Simulation summary

With PET-OMat-S (machine-learned potential), we obtain for La2LuAlO6 (No. 12) (uniaxial strain ε = -2.4% along [010]) a volume of 12.8 Å^3/atom. With RPBE, we obtain for Pb4SnSe5 (No. 139) (ε_biax = -1% in the (001) plane) a volume of 30.9 Å^3/atom.